Simulation summary

GGA-PBE run on ZrVSi2 (Pmmm) finished: formation energy per atom = -0.34 eV/atom
optB86b-vdW run on PtS₂SnTe₂ (#10), ε_biax = -0.75% in the (001) plane finished: density of electronic states g(E) within roughly 0.2 eV on either side of the Fermi level = 0.247 states/eV per atom
PBE+D3(BJ) run on bismuth selenoiodide (BiSeI) (#62), uniaxial strain ∥ [010]: +0.8% (remark: doubtful) finished: harmonic mean of the directional hole effective masses = 0.735 m_0
PBE+D3(BJ) run on AuGaO₂ (#156), cell parameters taken from AuAlO₂ finished: Fermi velocity averaged over the Fermi surface = 1.297 10⁵ m/s